{"compound": "Hg2SnGeAsP3", "space_group": "P1", "method": "HSE06 hybrid DFT", "mean electron effective mass [m_e]": 0.03}